Compound	Symmetry	System	Method	Remark	Result
CoNiGeSi	P2₁	-3% (010) biaxial strain	DFT-PBEsol	-	atomic volume 11 Å^3/atom
Ge7Si	P3m1	+3% biaxial strain in the (0001) plane	DFT-PBEsol	-	calculated electronic band gap 0.0 eV
Cd2BiAsSe6	P31m	-	PET-OMat-S (machine-learned potential)	-	formation energy -0.2 eV per atom
MnFePd₆	Fm-3m	-	DFT-PBEsol	-	DOS within ~0.2 eV of EF 0.763 states/eV per atom; largest atomic spin magnetic moment 3.845 μ_B
demicheleite-(Br) (bismuth sulfide bromide)	Pnma	+2.25% [010] uniaxial strain	DFT (LDA)	-	reciprocal of the direction-averaged inverse hole effective mass 0.629 m_0; strain-induced change in total energy 1.878 meV atom⁻¹; uniaxial stress (tension positive) 1.014 GPa
ScTeCl	-	two-dimensional (2D) nanosheet	rSCAN	-	calculated electronic band gap 2.3 eV
BaPbZr2O6	Amm2	-	rSCAN	-	calculated direct gap Eg,dir 4.289 eV
ordered Sn₀.₂₅Si₀.₇₅	P3m1	+2.4% [1-100] uniaxial strain	GFN1-xTB (tight binding)	-	frequency of the lowest Γ-point optical mode (negative values denote imaginary frequencies) 54.85 cm⁻¹
LiNi2FeO4	P-421m	-	PBE+U	-	lattice constant a 7.284 angstrom; unit-cell edge length c 3.391 angstrom
cubic PbHfO3	Pm-3m	-	DFT-r2SCAN	doubtful	formation energy -2.8 eV per atom
tungsten disulphide	-	two-dimensional (2D) nanosheet	DFT-PBE	-	EA 3.9 eV
indium monoselenide	-	two-dimensional (2D) nanosheet	PBE+D3(BJ)+SOC	-	VBM depth below vacuum 5.9 eV
Mn2SSe	C2/m	+0.8% uniaxial strain along [001]	DFT-HSE06	-	calculated electronic band gap 2.3 eV
WSSe	-	sheet, +1.2% biaxial strain in its plane	HSE06@PBE	-	calculated direct gap Eg,dir 2.181 eV
Ba₂Cd₂BiAsF₂	P4mm	-	DFT-PBE	-	effective mass of electrons 0.20 m_0
SiGe	R3m	+0.5% biaxial strain in the (0001) plane	DFT-r2SCAN	-	atomic volume 22 Å^3/atom